{"compound": "Nd2Ti2O5S2", "space_group": "I4/mmm", "system": "at 300 K", "method": "r2SCAN", "κL,a [W/m-K]": 6.5, "κL along b [W/m-K]": 6.5, "lattice part of the thermal conductivity along c [W/m-K]": 2.1}
{"compound": "keatite silica", "method": "r2SCAN", "strongest infrared line wavenumber [cm⁻¹]": 1102, "intensity of the strongest infrared line [km/mol]": 744, "total integrated IR intensity [km/mol]": 2533, "highest polar longitudinal optical phonon frequency [cm⁻¹]": 1285}
{"compound": "θ-TaN", "space_group": "P-6m2", "system": "at 600 K", "method": "r2SCAN", "size of cubic forces relative to harmonic forces in per cent for classical thermal motion": 12, "percentage contribution of four-phonon processes to the scattering of heat-carrying phonons": 33, "percentage of κ_lat carried by phonon coherences": 0.00}
{"compound": "tetragonal MgHfNi2Bi2", "space_group": "I-42d, No. 122", "system": "at 600 K", "method": "r2SCAN", "size of cubic forces relative to harmonic forces in per cent for classical thermal motion": 21, "percentage contribution of four-phonon processes to the scattering of heat-carrying phonons": 10, "percentage of κ_lat carried by phonon coherences": 5}
{"compound": "monoclinic Ca2AlWO6", "space_group": "P2_1/c, No. 14", "method": "r2SCAN+U", "remark": "without LO-TO splitting", "highest phonon wavenumber at q = 0 (without LO–TO splitting) [cm⁻¹]": 846}
{"compound": "tetragonal La4Cu4O4Se3S", "space_group": "P4mm, No. 99", "method": "r2SCAN", "maximum phonon frequency [cm⁻¹]": 545, "highest long-wavelength LO phonon frequency ωLO [cm⁻¹]": 545, "centroid of the phonon DOS [cm⁻¹]": 190, "θD (from mean phonon frequency) [K]": 364, "largest phonon DOS gap [cm⁻¹]": 25, "zero-point energy [meV atom⁻¹]": 35.3}
{"compound": "CaBi2SnO6", "space_group": "R3", "system": "holes", "method": "HSE06 + SOC", "remark": "The holes are so heavy that they may hop rather than move in bands, which the calculation assumes", "S (300 K, doping 1e+18 cm⁻³) [uV/K]": 789, "S (300 K, doping 1e+19 cm⁻³) [uV/K]": 590, "S (300 K, doping 1e+20 cm⁻³) [uV/K]": 392, "S (300 K, doping 1e+21 cm⁻³) [uV/K]": 190}
{"compound": "MgZn2O3", "space_group": "Cc", "system": "at 300 K", "method": "r2SCAN", "50% quantile of the κL-weighted phonon frequency distribution [cm⁻¹]": 68, "90% quantile of the κL-weighted phonon frequency distribution [cm⁻¹]": 122}
{"compound": "orthorhombic ZrPtSi", "space_group": "Pnma, No. 62", "method": "HSE06 + SOC", "intrinsic electron or hole concentration at 300 K [cm^-3]": 1.1e+20, "intrinsic electron or hole concentration at 600 K [cm^-3]": 1.7e+20, "intrinsic electron or hole concentration at 900 K [cm^-3]": 2.7e+20}
{"compound": "monoclinic KSe3", "space_group": "C2, No. 5", "system": "conduction-band electrons", "method": "r2SCAN + SOC", "remark": "The undoped crystal's own electrons and holes change the coefficient by 10 μV/K or more up to 10¹⁸ per cm³ at 600 K and up to 10¹⁹ at 900 K, and the second set's often at heavier doping and lower temperature too. Those values hang on the gap, and on giving electrons and holes the same relaxation time. r2SCAN usually makes a gap too narrow. HSE06 gives these bands a gap of 1.12 eV", "S (900 K, doping 1e+18 cm⁻³) [uV/K]": -162, "S (900 K, doping 1e+19 cm⁻³) [uV/K]": -417, "S (900 K, doping 1e+20 cm⁻³) [uV/K]": -296, "S (900 K, doping 1e+21 cm⁻³) [uV/K]": -116}
{"compound": "rhombohedral praseodymium aluminate", "system": "at 300 K", "method": "r2SCAN", "size of cubic forces relative to harmonic forces in per cent for classical thermal motion": 12, "percentage contribution of four-phonon processes to the scattering of heat-carrying phonons": 9, "percentage of κ_lat carried by phonon coherences": 7}
{"compound": "K3B3O4(OH)4·2H2O", "space_group": "Cmc21", "method": "r2SCAN", "elastic constant C11 [GPa]": 73.0, "elastic constant C12 [GPa]": 29.9, "elastic constant C13 [GPa]": 28.0, "elastic constant C22 [GPa]": 65.2, "elastic constant C23 [GPa]": 18.5, "elastic constant C33 [GPa]": 53.9}
{"compound": "trigonal Mg4CdSe5", "space_group": "P3m1, No. 156", "method": "r2SCAN and r2SCAN+rVV10", "remark": "signs depend on the cell's orientation", "Pockels tensor component r22 [pm/V]": 0.83, "Pockels tensor component r13 [pm/V]": -0.45, "Pockels tensor component r51 [pm/V]": -0.39, "Pockels tensor component r33 [pm/V]": -0.32}
{"compound": "cubic Zn4Se3S", "space_group": "P-43m, No. 215", "system": "conduction-band electrons", "method": "PBEsol on HSE06 bands", "maximum phonon energy [meV]": 37}
{"compound": "monoclinic K2CrH2F8", "space_group": "P2_1/c, No. 14", "method": "r2SCAN+U", "K RMS displacement per axis at 298 K [angstrom]": 0.148, "Cr RMS displacement per axis at 298 K [angstrom]": 0.119, "H RMS displacement per axis at 298 K [angstrom]": 0.192, "F RMS displacement per axis at 298 K [angstrom]": 0.166}
{"compound": "tetragonal SrBiSe2F", "space_group": "P4/nmm, No. 129", "method": "r2SCAN+rVV10", "volume per atom [A^3/atom]": 24.9}